DFT results

Calculations on PbBi [C2/m] ([100] axis strained uniaxially by +1%) with DFT (PBE) yield an average volume per atom of 35.0 A^3/atom.